The recoil ejection of Cl from the surface of OH/H-terminated Si(100)-(2×1) (one of each per dimer, all OH on the same side of the row) after replacement of 2.5 OH per nm² by Cl (kick along the outward normal to the Cl atom, which has 1 Cl-Si bond to the surface and lies 0.16 Å below the highest atom, 1.18 nm² cell at 0 K) was studied in r²SCAN, where its Cl–Si bond length to the surface before the recoil equals 2.07 Å and its atoms-in-molecules (AIM) charge on the kicked Cl before the impulse equals -0.75 e.